First-principles data

Formula  Case  Functional  Remark  Stable charge with the Fermi level at the VBM of amorphous InGaZnO4 [e]  Stable charge with the Fermi level at the CBM of amorphous InGaZnO4 [e]
an O vacancy near the interface of amorphous SiO2 on amorphous InGaZnO4 (model 2)  0.4 Å into the amorphous SiO2 from interface 1, at a site bonded to 2 In + 1 Si  r²SCAN  one site in one model; shallow levels aren't counted; includes a wider rearrangement of the stack  2  0.00